Simulation summary

Compound & Case & Method & H–O bond length to the surface before the recoil [Å] & Atoms-in-molecules (AIM) charge on the kicked H before the impulse [e] & Mean partial charge from Bader analysis on the oxygen attached to it before momentum transfer [e] \\
\hline
hydroxylated anatase TiO2(001), with 4.7 terminal OH per nm² & recoil ejection of H from the surface, kick along the outward normal to the H atom, which has 1 H-O bond to the surface and is outermost, 1.28 nm² cell at 0 K & DFT (r2SCAN) & 0.97 & 0.64 & -1.18 \\